A 2D sheet of GaInS2 (space group R3m, no. 160) (2 layers thick) was studied in PBE+D3(BJ) (remark: doubtful), where its CBM depth below vacuum equals 4.84 eV.
Within DFT-LDA, a 2D sheet of Bi2Te3 (space group R-3m, no. 166) (2 layers thick) is found to have a CBM depth below vacuum of 4.68 eV. When Bi2Te3 (R-3m) is measured, the electron affinity is 5.2 eV.
Within GGA-PBEsol, the (11-20) surface of In5PAs3Sb (space group R3m) (4.3 Å film) is found to have a CBM depth below vacuum of 3.65 eV.
the CuPt-ordered In2AsSb(11-20) surface (space group R3m, no. 160) (thickness t = 8.9 Å) was studied in PBEsol+D3, where its CBM depth below vacuum equals 3.85 eV.